{"formula": "glassy InGaZnO4", "case": "O atom (bonded to 1 Ga and 3 Zn; 2.94 Å from the defect) at an O vacancy (charge 0; the missing O was bonded to 3 In and 1 Zn; nearest metals Zn at 1.6 Å, In at 2.0 Å, In at 2.3 Å, In at 2.5 Å and Zn at 3.0 Å)", "xc": "LAK on r²SCAN geometries", "remark": "such values missed their lab check; a learned potential made the glass", "C_Q(¹⁷O) [MHz]": 2.11}